Simulation summary

Calculations on the strontium magnesium silicide SrMgSi4 in P6/mmm, no. 191 with DFT-PBEsol yield a heat of formation of -0.15 eV/atom.
With rev-vdW-DF2, we obtain for PtSeBr in C2/m, no. 12 (remark: doubtful: it relaxed to a cell whose proportions differ from the given one's by over 8%) a calculated minimum direct band gap of 1.155 eV.
With MACE-MPA-0 (machine-learned potential), we obtain for VRuFePt intermetallic in Pmmm, no. 47 an average volume per atom of 13.5 Å^3/atom.
With rev-vdW-DF2, we obtain for PoAsBr in P3m1 a G_VRH of 19.79 GPa, a Hill Young's modulus E_H of 50.44 GPa, a second-order elastic constant C11 of 72.65 GPa, a second-order elastic constant C12 of 20.72 GPa and a second-order elastic constant C13 of 25.75 GPa.
Calculations on the titanium molybdenum nitride TiMoN2 in P-3m1, no. 164 with SCAN (remark: doubtful: it includes the strain energy of another functional's geometry) yield a heat of formation of -1.14 eV/atom.
With DFT (LDA), we obtain for tantalum(III) nitride in P-62m, no. 189 (+2% uniaxial strain along [1-100]) a calculated band gap E_g of 0.00 eV. Measurements on unstrained TaN (ε, hexagonal, P-62m) find a band gap of 0 eV (a metal, no gap).
Calculations on ordered Ti0.75Zr0.25C in Cmmm, no. 65 with DFT-HSE06 yield a DOS within ~0.2 eV of E_F of 0.095 states/eV per atom.
With WC, we obtain for NbSn3S5Se3 in Cm (at 2 GPa) a calculated band gap E_g of 0.00 eV.
Calculations on FePdPt2Ni4 intermetallic in P-4m2, no. 115 (at 3 GPa) with DFT-r2SCAN yield a magnetization M of 0.92 μ_B/atom.
With DFT-PBEsol, we obtain for PtSbSe in P213, no. 198 a Poisson's ratio ν_H in the Hill approximation of 0.335, a polycrystalline longitudinal elastic wave velocity v_l of 4.076 km/s, an aggregate shear-wave velocity V_S of 2.033 km/s and a θ_D from elastic constants of 245.5 K.
Calculations on 15R-ZnS in R3m with HISS yield a calculated band gap E_g of 3.95 eV. In experiments on ZnS (phase not stated), the band gap is 3.8 eV (direct).
Calculations on Ba2ScBiSn2O9 in Cmmm (on the lattice of Ba2ScBiPb2O9) with revTPSS yield a calculated band gap E_g of 1.99 eV.
Calculations on Nb3Mn5Co3Zn intermetallic in P3m1, no. 156 (-0.75% uniaxial strain along [0001]) with DFT-PBEsol yield a magnetization M of 0.09 μ_B/atom.
Calculations on the rubidium niobium chloride Rb2NbCl6 in Fm-3m, no. 225 with PET-MAD-S 1.6 (machine-learned potential) yield a polycrystalline longitudinal elastic wave velocity v_l of 2.802 km/s, an aggregate shear-wave velocity V_S of 1.564 km/s and a θ_D from elastic constants of 169.8 K.
Calculations on In5GaAs3Sb3 in Pmm2, no. 25 (+0.75% biaxial strain in the (100) plane) with DFT-PBEsol yield a R at 589 nm of 41.54 %, a refractive index at 589 nm of 3.875, a refractive index at 193 nm of 0.790 and an extinction coefficient k at 193 nm of 2.099.
With DFT-PBEsol, we obtain for Pt7Ni2 in P-31m (no spin) an average volume per atom of 14.1 Å^3/atom.
With DFT-PBEsol, we obtain for PuNi5 intermetallic in P6/mmm, no. 191 (remark: doubtful) a DOS within ~0.2 eV of E_F of 2.207 states/eV per atom and a spin polarisation near the Fermi level of 81.27 %.
Calculations on Ti2WMoCo8 intermetallic in P3m1, no. 156 (+3.6% shear strain between [0001] and [1-100]) with DFT-r2SCAN (remark: doubtful) yield a DOS within ~0.4 eV of E_F of 1.084 states/eV per atom, a spin polarisation near the Fermi level of -34.93 %, a max. atomic spin moment m_s of 1.774 Bohr magnetons, a strain-induced change in total energy of 3.285 meV per atom and a shearing stress of 2.335 GPa.
Calculations on In2Al3AsSb4 in R3m, no. 160 with DFT-r2SCAN yield a calculated density of 4.780 g/cm³, a ⟨d_NN⟩ of 2.642 Å, an a-axis length of 4.411 Å, a unit-cell edge length c of 53.97 Å and an Al-site bond length averaged over the 4 nearest neighbours of 2.667 Å.
With DFT-PBEsol, we obtain for TiFeRhGe in F-43m (on the lattice of MnFeRhGe) a ⟨d_NN⟩ of 2.519 Å and a Ti-site bond length averaged over the 8 nearest neighbours of 2.519 Å.
With MACE-MPA-0 (machine-learned potential), we obtain for Zn2GeSiAs4 in I-42m, no. 121 a lowest zone-center optical phonon frequency (negative if imaginary) of 72.21 cm-1.
With M06-2X, we obtain for rhombohedral tungsten(IV) sulfide a calculated minimum direct band gap of 4.288 eV. In the lab, it shows a smallest direct gap of 2.06 eV (3R, 77 K, A exciton transition energy, exciton binding not added).
Calculations on Al2SSe2 in I41md (at 1 GPa) with DFT-r2SCAN yield an average volume per atom of 26.4 Å^3/atom.
Calculations on Nb2V2Cr6CoNi in P2/m, no. 10 with DFT-HSE06 yield an average volume per atom of 12.5 Å^3/atom.